First-principles data

dissociation of adsorbed Ir(CH2CHCH2)(CO)3 to adsorbed Ir(CH2CHCH2)(CO)2 and CO on the Ir(111) surface with NH preadsorbed at a coverage of 5.6 nm⁻², surface cell area 1.61 nm² by harmonic transition-state theory on optB88-vdW//rev-vdW-DF2 (remark: the same calculation in rev-vdW-DF2 missed its lab check on clean surfaces' barriers; the layer has a lower arrangement that the search missed; the layer rearranges into a higher form than its reference, and a lower one may exist; the search may have missed a lower arrangement of the layer; may be too fast, as any rise to the separated fragments isn't counted) -> log10 of the reactive sticking probability at 300 °C, assuming no blocking by the layer 0.0
bare Ru(0001) surface, one impact of a neutral 50 eV Ar atom, normal incidence, impact line 1.49 Å from one top Ru atom and 1.54 Å from another top Ru atom, slab at 0 K by r2SCAN molecular dynamics (remark: one trajectory, not a mean) -> maximum depth d_max of Ar below the topmost host atom (negative above it) 1.77 Å, distance of closest approach between the projectile and any Ru atom 1.62 Å, largest kinetic energy acquired by a recoiling Ru atom of the target 5.99 eV
heavily Cl-doped GaN (P6₃mc) at a doping level of 6.1×10²⁰ cm⁻³ (1.39% of N replaced), periodically repeated neutral impurity with 3m point symmetry, at the pure host's r2SCAN lattice constants by r²SCAN (remark: not checked against measurements) -> average distance from Cl to its nearest neighbors 2.384 Å, shortest bond length around Cl 2.374 Å, longest Cl nearest-neighbor bond length 2.413 Å, Cl offset from the regular lattice position 0.04 Å, mean undoped-host bond length at the substitution site 1.948 Å
P-4m2 InAlP2 doped with 1.4×10^21 cm^-3 Ge on P sites (6.25% substitution), ordered alloy phase, periodic dopants in the neutral charge state, undoped r2SCAN lattice vectors, spin-orbit effects omitted by r²SCAN (remark: not checked against measurements) -> magnetic moment per dopant atom 0.26 μ_B, μ(Ge) 0.05 μ_B, magnetic moment on the atoms neighboring Ge 0.03 μ_B
magnesium- and zirconium-codoped wurtzite GaN, with 8.33% and 8.33% of cation sites occupied, respectively, (0001) film, equibiaxial strain +2%, one SQS realization (Ga40Mg4Zr4N48), lowest unconstrained path found for polarization switching in 48 f.u. by r2SCAN+rVV10 -> volume per cation site at the transition state 24.42 Å^3, transition-state c/a ratio 1.574, theoretical energy band gap (at the transition state) 1.90 eV
hydrogenated amorphous silicon carbon nitride (SiCN:H) with 21 at.% H (model composition Si46N32C26H28), one Xe atom, at one cell's bottleneck, in a ring of 11 Si, 4 C and 7 N atoms, centred 1.66 Å from the nearest atom of the undisturbed glass, closest contact Xe to H 2.37 Å by transition-state theory on r2SCAN+rVV10 (remark: not checked against measurements; the glass is a bond-switching model; counted from a lower form of the glass; uncertain by an order of magnitude or more; a real film may be far more permeable) -> log_10 of the 25 °C dilute-gas permeability through that cell, expressed in mol s⁻¹ m⁻¹ Pa⁻¹ -81.2, log_10 of the 200 °C dilute-gas permeability through that cell, expressed in mol s⁻¹ m⁻¹ Pa⁻¹ -56.6, log_10 of the 400 °C dilute-gas permeability through that cell, expressed in mol s⁻¹ m⁻¹ Pa⁻¹ -44.2
a-GaZnO (Ga:Zn = 5:1), Ga atom (bonded to 4 O at 1.84 to 1.89 Å), pristine structure from quench run 4 by r2SCAN with semicore states (remark: such values missed their lab check; a learned potential made the glass) -> ⁷¹Ga QCC (C_Q) 13.6 MHz
atomic H adsorbed on Si-terminated PtSi(011) (axes b < a < c) precovered with 15.8 Si per nm², 1.58 nm² cell by rev-vdW-DF2 (remark: the surface itself rearranges; the layer rearranges into a lower form than its reference; an adsorbed state may be short-lived; the search may have missed a lower arrangement of the layer) -> net atoms-in-molecules (AIM) charge of the adsorbate -0.62 e, change in work function due to adsorption 0.08 eV, highest harmonic wavenumber of the adsorbate 2072 cm^-1
reaction Cu(CF2C(O)CHC(CF3)O)(cod)* → Cu(cod)* + CF2C(O)CHC(CF3)O* on Al/Cu-terminated η2-CuAl(001) (axes b < c < a), cod: 1,5-cyclooctadiene by harmonic transition-state theory on rev-vdW-DF2 (remark: this method missed its lab check on barriers) -> log10 of the rate constant of the forward reaction in s⁻¹ at 200 °C 10.4, log10 of the rate constant of the forward reaction in s⁻¹ at 300 °C 11.1, log10 of the rate constant of the forward reaction in s⁻¹ at 400 °C 11.6, log10 of the reverse reaction rate per site in s⁻¹ at unit coverages and 300 °C 4.0
hafnon (HfSiO4), (B_Si + Y_Hf) complex, most stable configuration of each charge state by r²SCAN (remark: not checked against measurements) -> acceptor ionization energy (−1/0) 0.45 eV, dε(0/-1)/dP, referenced to the VBM -16 meV/GPa, shift per unit pressure of the (0/-1) trap depth measured from the conduction band edge, E_C − E_T 41 meV/GPa
hydroxylated h-La2O3(0001) (10.0 OH nm⁻²), band of the O-H stretch of OH bonded to three La (the lower in wavenumber of 2 such; one mode per cell) at the reacting site before the step O-H* + O-HfCl3* → (O)2HfCl2* + HCl (earlier: HfCl4 binds at O-H and loses Cl as HCl), cell area 1.2 nm² by rev-vdW-DF2 (remark: such values missed their lab check in r2SCAN+rVV10; one of several forms of this termination) -> vibrational frequency in the harmonic approximation 3638 cm^-1
defect complex of an oxygen vacancy and an added selenium atom near the a-Al2O3/a-InGaZnO4 heterointerface, 0.2 Å into the a-InGaZnO4 from interface 1 by r²SCAN (remark: one site in one model; includes a wider rearrangement of the stack; not checked against measurements) -> Se binding energy at fixed charge state q = +1 (free-atom reference, positive = bound) 2.05 eV